First-principles data

When tetragonal SrCaSi2P4 (space group I-4, No. 82) is calculated with r2SCAN+rVV10, the volume is 22 Å³ per atom.
We ran r2SCAN on ScOs2B2 (space group Fddd) and found that its volume is 14 Å³ per atom.
We ran r2SCAN on BaY(BO3)(CO3) (space group P21/m) and found that its volume is 13 Å³ per atom.
When monoclinic CoPt2Se4 (space group C2/m, No. 12) is calculated with r2SCAN, the volume is 19 Å³ per atom.